Calculations on Fe₂CuNaO₄ in #5 with DFT-r2SCAN yield an energy of formation of -1.46 eV/atom. With DFT-r2SCAN, we obtain for MgYB₄ in #65 a shear modulus of 151 GPa and a Young's modulus of 345 GPa. Calculations on Ru3As2P4 in Pnnm with DFT-r2SCAN yield a net moment of 0.00 μB/atom. Calculations on Ni₃BaO₆ in #162 with r2SCAN+U yield a volume of 12.8 Å³/atom. Calculations on RbTe₂O₆ in #227 with r2SCAN+rVV10 yield an energy of formation of -1.32 eV/atom. Calculations on tetragonal Rb2TeBr6 in I4/m with DFT-HSE06 yield a computed least direct gap of 2.85 eV. With DFT-r2SCAN, we obtain for BeSi₂B₂ in #115 a volume of 10.7 Å³/atom. Calculations on Cu₂Ca₅N₆ in #139 with DFT-r2SCAN yield a density of 3.49 g/cm³, a cohesive energy of 4.24 eV/atom and a states at Fermi level of 0.43 per eV per atom. With DFT-r2SCAN, we obtain for HfYN₂ in #227 a computed band gap of 0.00 eV. With r2SCAN+rVV10, we obtain for alpha-PbMgNa₂ a density of 4.14 g/cm³, an energy above competing phases of -31 meV/atom, a cohesive energy of 2.04 eV/atom and a states at Fermi level of 0.02 per eV per atom. Calculations on CdNi₂B in #12 with DFT-r2SCAN yield a density of 8.83 g/cm³, an energy above competing phases of 77 meV/atom, a cohesive energy of 4.28 eV/atom and a states at Fermi level of 0.38 per eV per atom. With DFT-HSE06, we obtain for ThXeO₄F₄ in #216 a computed band gap of 2.98 eV.